Task: estimate the r2SCAN ΔSCF on r2SCAN+rVV10 geometries result for a surface Mg atom (bonded to 5 O, and to Cl of the adsorbate; 0.1 Å above the adsorbate-free surface's top heavy atom; one of 2 alike) beside the adsorbed product of the step Si2Cl6 → SiCl3* + SiCl3* (SiCl3 = trichlorosilyl) on clean MgO(100) slab (adsorbed at an areal density of 0.71/nm²) (remark: its lab check passed, but had no case like this; its calibration, in a metal, may not carry over; the product may have lower forms).
Answer: BE(Mg 2p3/2) relative to E_vac of the surface prior to adsorption (single-line experimental calibration) 53.69 eV